Q: What does r²SCAN give for V8CrMo in C2/m?
A: The mean distance d_avg of the 8 nearest atoms from the Cr site is 2.564 Å.